Simulation summary

Sc2YF9 in P-3m1 by r2SCAN0 (remark: doubtful: it includes the strain energy of another functional's geometry) → alloy formation enthalpy from the Pm-3m parent compounds ScF3 and YF3 0.279 meV/atom